{"formula": "SrRhGa", "sg": "P4/nmm", "xc": "HISS", "cell volume per atom [Å³/atom]": 24.3}
{"formula": "Ca2Pd3Ag", "sg": "R-3m", "xc": "LDA", "cell volume per atom [Å³/atom]": 18.3}
{"formula": "CsGeSbI6", "sg": "P312", "xc": "PBEsol", "cell volume per atom [Å³/atom]": 48.4}
{"formula": "B2 PdAl", "xc": "WC", "cell volume per atom [Å³/atom]": 14.3}
{"formula": "Ag4S3", "sg": "I41/amd", "xc": "PBEsol", "cell volume per atom [Å³/atom]": 23.5}
{"formula": "Mg2CdZnTe2Se2", "sg": "Pmm2", "xc": "vdW-DF3-opt1", "cell volume per atom [Å³/atom]": 28.9}
{"formula": "Au3AsSe4", "sg": "P-43m", "xc": "SCAN", "cell volume per atom [Å³/atom]": 21.8}
{"formula": "Hg2Cl3I", "sg": "Pmm2", "xc": "rVV10", "cell volume per atom [Å³/atom]": 30.4}
{"formula": "InAl5AsSb5", "sg": "P3m1", "case": "+3% biaxial strain in the (11-20) plane", "xc": "PET-MAD-S 1.6 (machine-learned potential)", "cell volume per atom [Å³/atom]": 30.6}
{"formula": "Mg4PtAgGe2", "sg": "P-6m2", "xc": "PET-OMat-S (machine-learned potential)", "cell volume per atom [Å³/atom]": 19.0}
{"formula": "Nb10CrRe", "sg": "I4/mmm", "xc": "r2SCAN", "cell volume per atom [Å³/atom]": 17.2}
{"formula": "RhAsSe", "sg": "P213", "case": "at 10 GPa", "xc": "PBEsol", "cell volume per atom [Å³/atom]": 16.3}
{"formula": "Ba3CaTe4", "sg": "Cmmm", "xc": "PBEsol", "cell volume per atom [Å³/atom]": 39.2}
{"formula": "ZnZrIrNi", "sg": "F-43m", "xc": "HSE06", "cell volume per atom [Å³/atom]": 15.0}
{"formula": "TiCo2Ni", "sg": "Cmmm", "xc": "EAM (force field)", "cell volume per atom [Å³/atom]": 12.5}
{"formula": "NbNi2Si2", "sg": "Fmmm", "xc": "r2SCAN", "cell volume per atom [Å³/atom]": 12.8}